Simulation summary

With HSE06@PBE, we obtain for PbZn2S2Se in I-4m2 a calculated band gap of 1.69 eV.